r2SCAN predicts that Hf₂CN₄ (P3̄m1, no. 164) (ε_biax = +1% in the (0001) plane) has an electron effective mass of 0.90 m_e.
MS1 predicts that Na4MgSi2Se6 (C2) (-1% uniaxial strain along [100]) has an electron effective mass of 0.77 m_e.
PBEsol gives a nanosheet of Ge₂SeTe an electron effective mass of 0.09 m_e.
PBEsol predicts that Rb₂GeClBr₅ (I4mm, no. 107) has an electron effective mass of 0.32 m_e.
PBEsol predicts that LaCsSe₂ (R3̄m, no. 166) has an electron effective mass of 0.55 m_e.
LDA gives Li₃TaO₄ (Pmn2₁, no. 31) (under 5 GPa pressure) an electron effective mass of 1.01 m_e.
LDA predicts that Hg₃Mg₅S₇Se (P3m1, no. 156) (ε_biax = -2% in the (0001) plane) has an electron effective mass of 0.14 m_e.
r2SCAN+D3(BJ) predicts that C₇H₁₀NO₅P (P1̄, no. 2) (under 2 GPa pressure) has an electron effective mass of 2.29 m_e.
r2SCAN gives ilmenite-type LiNbO₃ (+1.5% [11̄00] uniaxial strain) (remark: doubtful) an electron effective mass of 2.57 m_e.
r2SCAN predicts that CsAgSe (Cmcm, no. 63) has an electron effective mass of 0.47 m_e.
r2SCAN predicts that AlTaO₄ (P1, no. 1) (keeping the GaTaO₄ lattice) (remark: doubtful) has an electron effective mass of 1.71 m_e.
LAK predicts that CsS₃F (R3m, no. 160) has an electron effective mass of 3.87 m_e.
MVS gives KLiTlAs (R3m, no. 160) an electron effective mass of 0.36 m_e.
PBEsol predicts that LiCdInSe₃ (Cm, no. 8) (+3% biaxial (010) strain at constant perpendicular cell length) has an electron effective mass of 0.14 m_e.
HSE06 gives Ca2ZrTiN4 (P4mm) (remark: doubtful) an electron effective mass of 0.37 m_e.
LDA predicts that PbCdSe₂ (P6₃mc, no. 186) (-1.5% [112̄0] uniaxial strain) (remark: doubtful) has an electron effective mass of 0.24 m_e.
PBEsol gives Li₂InNiF₈ (Cmmm, no. 65) (under 6 GPa pressure) (remark: doubtful) an electron effective mass of 2.87 m_e.
OFR2 gives Ag₂ScTlS₄ (I4̄, no. 82) an electron effective mass of 0.33 m_e.
PBEsol predicts that Cs₂Na₃Br₅ (C2/m, no. 12) (keeping the Rb₂Na₃Br₅ lattice) has an electron effective mass of 0.33 m_e.
r2SCAN+rVV10 gives Rb₂FeSe₂ (Ibam, no. 72) (remark: doubtful) an electron effective mass of 1.88 m_e.
PBEsol+D3 predicts that AsOF (Cc, no. 9) (ε_biax = +3% in the (100) plane) has an electron effective mass of 0.85 m_e.
PBEsol gives Rb₂Cu₂STe (Amm2, no. 38) an electron effective mass of 0.33 m_e.
r2SCAN predicts that TeSe₃O (P1, no. 1) (+4.5% strain along [010], no Poisson relaxation) (remark: doubtful: the cells may differ in a second way, such as a distortion that only some of them made, so their differences needn't come from the stated change) has an electron effective mass of 0.91 m_e.
HSE06 gives Rb₄WO₅ (I4, no. 79) (keeping the Cs₄WO₅ lattice) an electron effective mass of 0.61 m_e.
PBEsol predicts that marcasite FeS₂ (Pnnm, no. 58) (+1.2% [010] uniaxial strain) has an electron effective mass of 1.47 m_e.
rVV10 predicts that CH₄As₂Te (P2₁/c, no. 14) has an electron effective mass of 0.96 m_e.
r2SCAN gives GdY₃Ga₄O₁₂ (Pm, no. 6) an electron effective mass of 0.48 m_e.
r2SCAN+D3(BJ) gives Al2GeSe (I-42d) (-0.8% biaxial strain in the (001) plane) an electron effective mass of 0.33 m_e.
r2SCAN+D3(BJ) gives cinnabar-type HgSe (under 2 GPa pressure) an electron effective mass of 0.60 m_e. In the lab, HgSe (zinc blende, F-43m) at ambient pressure shows an electron mass of 0.03 m_e.
HSE06 gives Cd₈SeS₃Te₄ (C2, no. 5) an electron effective mass of 0.12 m_e.
r2SCAN predicts that PbGe₃Se₂Te₂ (Fmm2, no. 42) has an electron effective mass of 0.23 m_e.
LDA gives Cs2RbIrO6 (Fm-3m) an electron effective mass of 0.91 m_e.